4H-SiC, Ge-F pair (Ge_{Si}–F_{C}), 4H polytype, charge 0, spin 1/2, on the hexagonal site of Si and the quasi-cubic site of C, about C1 symmetry, nucleus: Si with 3 C at 1.83 to 1.85 Å and 1 Si at 2.65 Å, with the most spin by PBEsol on HSE06 geometries (remark: the isotropic part lacks core polarization) → Fermi-contact hyperfine coupling a for silicon-29 -86.6 MHz, axial component b of the ²⁹Si hyperfine tensor (A∥ = a + 2b) -46.0 MHz
diamond cubic Si, F-Se pair (F_{i}–Se_{Si}), charge 0, spin 1/2, about Cs symmetry, nucleus: Si with 3 Si at 2.34 to 2.35 Å and 1 Se at 2.42 Å, with the most spin, mean of 2 alike by DD-PBE0 on HSE06 geometries (remark: probably depends on the cell's size; sensitive to the k-mesh; the isotropic part lacks core polarization) → Fermi-contact hyperfine coupling a for silicon-29 -4.22 MHz, axial component b of the ²⁹Si hyperfine tensor (A∥ = a + 2b) -6.13 MHz